{"compound": "a-In-Zn-O (cation ratio In:Zn = 2:1)", "system": "O atom (bonded to 4 In; 1.73 Å from the defect) at interstitial H (charge -1; as a hydroxyl; nearest metals In at 2.3 Å, Zn at 2.3 Å, In at 2.4 Å, In at 2.5 Å and In at 2.9 Å)", "method": "r²SCAN", "remark": "not checked against measurements; a learned potential made the glass; it may ionize in a larger cell; metals trap two of the electrons, and in HSE06 such forms are almost never as stable as charge +1; includes a lasting rearrangement of the glass; without the cell's charged background, about 0.2 eV higher per unit of positive charge; with the core hole its sign may differ", "initial-state O 1s core-level binding energy shift relative to the O average in the defect-free film [eV]": -0.34, "initial-state oxygen 1s core-electron binding energy minus that of the same atom without the defect [eV]": -0.23}
{"compound": "amorphous In-Ga-Zn oxide (In:Ga:Zn = 1:3:6)", "system": "O atom (bonded to 4 Zn; 3.72 Å from the defect) at interstitial H (charge -1; as a hydroxyl; nearest metals Zn at 2.4 Å, Zn at 2.4 Å, In at 2.6 Å, Zn at 2.7 Å and Zn at 2.7 Å)", "method": "r²SCAN", "remark": "not checked against measurements; a learned potential made the glass; metals trap two of the electrons, and in HSE06 such forms are almost never as stable as charge +1; without the cell's charged background, about 0.2 eV higher per unit of positive charge; with the core hole its sign may differ", "initial-state O 1s core-level binding energy shift relative to the O average in the defect-free film [eV]": -0.06, "initial-state oxygen 1s core-electron binding energy minus that of the same atom without the defect [eV]": -0.22}
{"compound": "a-Ga-Zn-O (cation ratio Ga:Zn = 5:1)", "system": "O atom (bonded to 2 Ga and 1 Zn; to 3 Ga and 1 Zn without the defect; 2.51 Å from the defect) at an O vacancy holding two H (charge +2; as one H on metal and a hydroxyl; the missing O was bonded to 2 Ga and 2 Zn; nearest metals Ga at 1.8 Å, Zn at 2.2 Å, Ga at 2.3 Å, Zn at 2.5 Å and Ga at 3.2 Å)", "method": "r²SCAN", "remark": "not checked against measurements; a learned potential made the glass; without the cell's charged background, about 0.2 eV higher per unit of positive charge; with the core hole its sign may differ", "initial-state O 1s core-level binding energy shift relative to the O average in the defect-free film [eV]": -0.11, "initial-state oxygen 1s core-electron binding energy minus that of the same atom without the defect [eV]": -0.20}
{"compound": "amorphous In-Ga-Zn oxide (In:Ga:Zn = 1:3:2)", "system": "O atom (bonded to 2 Ga and 1 Zn; 3.31 Å from the defect) at interstitial H (charge +1; as a hydroxyl; nearest metals Zn at 2.4 Å, Zn at 2.5 Å, In at 2.6 Å, Ga at 2.6 Å and In at 2.7 Å)", "method": "r²SCAN", "remark": "not checked against measurements; a learned potential made the glass; without the cell's charged background, about 0.2 eV higher per unit of positive charge; with the core hole its sign may differ", "initial-state O 1s core-level binding energy shift relative to the O average in the defect-free film [eV]": 0.28, "initial-state oxygen 1s core-electron binding energy minus that of the same atom without the defect [eV]": 0.17}